Compound; Functional; VBO (YLuO3 relative to SrZr0.25Ti0.75O3) [eV]; Calculated bandgap of YLuO3 [eV]; Calculated bandgap of SrZr0.25Ti0.75O3 [eV]
interface of YLuO3 with SrZrxTi1−xO3 (x = 0.25), pseudomorphic on YLuO3(001); a dielectric-dependent hybrid with spin–orbit coupling; 0.291; 6.357; 3.650